First-principles data

r²SCAN gives Fe2AlB4 (Immm) a maximum on-site magnetic moment of 2.10 μB, a Js of 0.00 T, a spin polarization ratio at the Fermi energy (absolute value) of 0.00 % and an E(lowest non-FM order) − E(FM) of -7 meV per magnetic atom.
PBE0 gives Zr7Sn16TcO47F (Cm) (remark: the magnetic order is undecided) a maximum on-site magnetic moment of 2.51 μB and a Js of 0.05 T.
r²SCAN gives ZrAuCd (Pnma) (remark: the magnetic order is undecided) a maximum on-site magnetic moment of 0.43 μB, a Js of 0.00 T, a spin polarization ratio at the Fermi energy (absolute value) of 0.00 % and an E(lowest non-FM order) − E(FM) of -3.3 meV per magnetic atom.
r2SCANh predicts that Zn7PdTa16O48 (Cmmm) has a maximum on-site magnetic moment of 1.32 μB and a Js of 0.03 T.
HSE06 gives BiFe(BO3)2 (R-3) a maximum on-site magnetic moment of 4.11 μB, a Js of 0.00 T and an E(lowest non-FM order) − E(FM) of -7 meV per magnetic atom.
r2SCAN+U gives Ni3SiO5 (C2/m) a maximum on-site magnetic moment of 1.70 μB, a Js of 0.00 T and an E(lowest non-FM order) − E(FM) of -65 meV per magnetic atom.
r²SCAN predicts that V9S16 (Pm) (remark: the magnetic order is undecided) has a maximum on-site magnetic moment of 1.63 μB, a Js of 0.00 T and an E(lowest non-FM order) − E(FM) of -5 meV per magnetic atom.
HSE06 gives Mg3Co2Sc2O8 (C2/m) a maximum on-site magnetic moment of 2.60 μB, a Js of 0.00 T and an E(lowest non-FM order) − E(FM) of -82 meV per magnetic atom.